Calculated properties

1. MgGe2S2Se (Immm, orthorhombic): HSE formation enthalpy -0.55 eV/atom
2. VCr3B2 (Fmm2), +0.8% uniaxial strain along [001]: GGA-PBEsol lowest optical phonon frequency at Γ (imaginary shown as negative) -126.9 1/cm
3. cubic CaSiO3 perovskite (Pm-3m, cubic), +3% biaxial strain parallel to (110): rigid-ion Morse (force field) (remark: without LO-TO splitting) highest optical phonon frequency at Γ 828 1/cm
4. HfMoPt4 (Pmmm, orthorhombic): HSE DOS near EF (about ±0.2 eV) 0.395 states/eV per atom
5. ordered ZnSn0.5Ge0.5P2 (I-4, tetragonal): HSE calculated bandgap 1.88 eV
6. MnPtNi4 (Cmmm, orthorhombic), +0.75% strain applied along the [100] axis: SevenNet-l3i5 (machine-learned potential) (remark: without LO-TO splitting) highest optical phonon frequency at Γ 242 1/cm
7. CsRbK2Cl4 (P2/m): TPSS calculated bandgap 5.49 eV
8. dehydroxylated pyrophyllite (Al2Si4O11) (P-1), +2.25% biaxial strain in the (001) plane: DD-PBE0 calculated bandgap 8.52 eV